Simulation summary

| crystal | space group | system | functional | result | measured |
|---|---|---|---|---|---|
| In3AsP2 | Cc | - | r²SCAN | calculated density 5.00 g cm⁻³; formation energy with respect to competing phases 3 meV/atom; cohesive energy E<sub>c</sub> 3.19 eV per atom | - |
| La2Pt6Si | P-3m1 | - | r²SCAN | calculated density 14.53 g cm⁻³; formation energy with respect to competing phases 42 meV/atom; cohesive energy E<sub>c</sub> 6.26 eV per atom; total DOS at the Fermi energy 0.36 per eV per atom | - |
| scandium vanadium oxide ScV<sub>2</sub>O<sub>6</sub> | P1, no. 1 | - | r2SCAN+U | calculated density 3.77 g cm⁻³; formation energy with respect to competing phases 64 meV/atom | - |
| HHf<sub>4</sub>N<sub>2</sub>Si | Cmcm, no. 63 | - | r²SCAN | calculated density 12.28 g cm⁻³; cohesive energy E<sub>c</sub> 6.48 eV per atom; total DOS at the Fermi energy 0.345 per eV per atom | - |
| intermetallic Ti<sub>7</sub>In<sub>3</sub> | C2/m, no. 12 | - | r²SCAN | calculated density 6.09 g cm⁻³; formation energy with respect to competing phases 30 meV/atom; cohesive energy E<sub>c</sub> 4.18 eV per atom; total DOS at the Fermi energy 0.62 per eV per atom | - |
| Mg<sub>4</sub>Al<sub>3</sub>Os(HPO<sub>4</sub>)<sub>4</sub>(PO<sub>4</sub>)<sub>4</sub>·8H<sub>2</sub>O | P1, no. 1 | - | r²SCAN | calculated density 2.85 g cm⁻³; formation energy with respect to competing phases 42 meV/atom; cohesive energy E<sub>c</sub> 4.81 eV per atom | - |
| intermetallic MnIr<sub>4</sub> | I4/m, no. 87 | - | r²SCAN | calculated density 19.52 g cm⁻³; formation energy with respect to competing phases 17 meV/atom; cohesive energy E<sub>c</sub> 6.54 eV per atom; total DOS at the Fermi energy 0.77 per eV per atom | - |
| zinc titanium nitride ZnTi<sub>5</sub>N<sub>6</sub> | C2/m, no. 12 | - | r2SCAN+rVV10 | calculated density 5.67 g cm⁻³; formation energy with respect to competing phases 45 meV/atom; cohesive energy E<sub>c</sub> 6.28 eV per atom; total DOS at the Fermi energy 0.35 per eV per atom | - |
| lead tin rhenium telluride Pb<sub>27</sub>Sn<sub>8</sub>ReTe<sub>36</sub> | Amm2, no. 38 | - | r2SCAN+rVV10 | calculated density 7.81 g cm⁻³; formation energy with respect to competing phases 58 meV/atom; cohesive energy E<sub>c</sub> 3.29 eV per atom; total DOS at the Fermi energy 0.07 per eV per atom | - |
| gallium sulfide Ga<sub>2</sub>S<sub>3</sub> | I4<sub>1</sub>md, no. 109 | no spin | r²SCAN | calculated density 3.19 g cm⁻³; cohesive energy E<sub>c</sub> 3.68 eV per atom | Ga2S3 (Cc): cohesive energy = 3.92 eV per atom (heats of formation); Ga2S3 (β): density = 3.63 g/cm³ (300 K) |
| AlBCu<sub>2</sub>O<sub>4</sub> | I-4, no. 82 | - | r²SCAN | calculated density 5.05 g cm⁻³; formation energy with respect to competing phases 197 meV/atom; cohesive energy E<sub>c</sub> 5.48 eV per atom | - |
| potassium chromium oxide K<sub>4</sub>CrO<sub>4</sub> | P-1, no. 2 | - | r²SCAN | calculated density 2.74 g cm⁻³; formation energy with respect to competing phases -52 meV/atom; cohesive energy E<sub>c</sub> 3.89 eV per atom | - |
| CdMg<sub>2</sub>Se<sub>2</sub>Te | Cmc2<sub>1</sub>, no. 36 | - | r2SCAN+rVV10 | calculated density 4.29 g cm⁻³; formation energy with respect to competing phases 56 meV/atom; cohesive energy E<sub>c</sub> 3.23 eV per atom | - |
| SeTeV | R3m, no. 160 | - | r2SCAN+rVV10 | calculated density 6.20 g cm⁻³; formation energy with respect to competing phases 127 meV/atom; cohesive energy E<sub>c</sub> 4.00 eV per atom; total DOS at the Fermi energy 0.14 per eV per atom | - |
| gadolinium tantalum oxide GdTa<sub>3</sub>O<sub>9</sub> | P2<sub>1</sub>/m, no. 11 | - | r2SCAN+rVV10 | calculated density 8.68 g cm⁻³; formation energy with respect to competing phases 0 meV/atom; cohesive energy E<sub>c</sub> 7.57 eV per atom | - |
| ReO3-type O<sub>3</sub>U | - | - | r²SCAN | calculated density 6.69 g cm⁻³; formation energy with respect to competing phases 19 meV/atom; cohesive energy E<sub>c</sub> 6.72 eV per atom | density = 6.67 g/cm³ (δ, X-ray) |
| AgAsIn<sub>2</sub>S<sub>2</sub> | I-4m2, no. 119 | - | r²SCAN | calculated density 5.09 g cm⁻³; formation energy with respect to competing phases 33 meV/atom; cohesive energy E<sub>c</sub> 3.22 eV per atom | - |
| GaGeMgN<sub>3</sub> | Cc, no. 9 | - | r²SCAN | calculated density 4.97 g cm⁻³; formation energy with respect to competing phases 10 meV/atom; cohesive energy E<sub>c</sub> 4.50 eV per atom | - |
| Y8Sc23TiO48 | P2 | - | r²SCAN | calculated density 4.22 g cm⁻³; formation energy with respect to competing phases 39 meV/atom; cohesive energy E<sub>c</sub> 7.14 eV per atom | - |
| intermetallic Pd<sub>4</sub>Cu<sub>5</sub>Al | C2/m, no. 12 | no spin | r2SCAN+rVV10 | calculated density 9.93 g cm⁻³; cohesive energy E<sub>c</sub> 4.54 eV per atom; total DOS at the Fermi energy 0.239 per eV per atom | - |
| SbTe<sub>3</sub>Y<sub>4</sub> | Cmmm, no. 65 | - | r²SCAN | calculated density 6.05 g cm⁻³; formation energy with respect to competing phases 10 meV/atom; cohesive energy E<sub>c</sub> 4.75 eV per atom; total DOS at the Fermi energy 0.51 per eV per atom | - |
| HfSbTe | Immm | - | r²SCAN | calculated density 9.33 g cm⁻³; formation energy with respect to competing phases -4 meV/atom; cohesive energy E<sub>c</sub> 4.48 eV per atom; total DOS at the Fermi energy 0.15 per eV per atom | - |
| CIn<sub>2</sub>NTi<sub>4</sub> | P-3m1, no. 164 | - | r²SCAN | calculated density 6.32 g cm⁻³; formation energy with respect to competing phases -3 meV/atom; cohesive energy E<sub>c</sub> 5.49 eV per atom; total DOS at the Fermi energy 0.42 per eV per atom | - |
| titanium tungsten molybdenum boride Ti<sub>3</sub>WMo<sub>2</sub>B<sub>4</sub> | Amm2, no. 38 | - | r²SCAN | calculated density 8.27 g cm⁻³; formation energy with respect to competing phases 37 meV/atom; cohesive energy E<sub>c</sub> 6.50 eV per atom; total DOS at the Fermi energy 0.34 per eV per atom | - |
| silver indium telluride AgInTe<sub>2</sub> | I-42d, no. 122 | - | r²SCAN | calculated density 5.82 g cm⁻³; formation energy with respect to competing phases -37 meV/atom; cohesive energy E<sub>c</sub> 2.83 eV per atom | density = 6.12 g/cm³ (chalcopyrite, X-ray), cohesive energy = 2.68 eV per atom (heat of atomization) |
| magnesium molybdenum oxide Mg<sub>2</sub>Mo<sub>3</sub>O<sub>8</sub> | P6<sub>3</sub>mc, no. 186 | - | r2SCAN+U | calculated density 5.41 g cm⁻³; formation energy with respect to competing phases 68 meV/atom | - |
| double perovskite La<sub>2</sub>NiO<sub>6</sub>Pt | - | - | r²SCAN | calculated density 8.38 g cm⁻³; formation energy with respect to competing phases -18 meV/atom; cohesive energy E<sub>c</sub> 5.91 eV per atom | - |
| rocksalt CNb | Fm-3m, no. 225 | - | r²SCAN | calculated density 7.74 g cm⁻³; cohesive energy E<sub>c</sub> 7.65 eV per atom; total DOS at the Fermi energy 0.351 per eV per atom | density = 7.82 g/cm³ (cubic, theoretical (fully dense)), cohesive energy = 8.145 eV per atom (NaCl-type) |
| CaW2O6 | Imma | no spin | HSE06 | calculated density 7.22 g cm⁻³ | - |
| yttrium indium telluride Y<sub>4</sub>InTe<sub>3</sub> | Pm-3m, no. 221 | - | r2SCAN+rVV10 | calculated density 6.08 g cm⁻³; formation energy with respect to competing phases 17 meV/atom; cohesive energy E<sub>c</sub> 4.79 eV per atom; total DOS at the Fermi energy 0.36 per eV per atom | - |
| AsBi<sub>31</sub>Ca<sub>16</sub>O<sub>64</sub> | Cm, no. 8 | - | r2SCAN+rVV10 | calculated density 7.21 g cm⁻³; cohesive energy E<sub>c</sub> 4.57 eV per atom | - |
| MnCoCuGe2 | Pmma | - | r²SCAN | calculated density 7.94 g cm⁻³; formation energy with respect to competing phases 60 meV/atom; cohesive energy E<sub>c</sub> 4.01 eV per atom; total DOS at the Fermi energy 0.39 per eV per atom | - |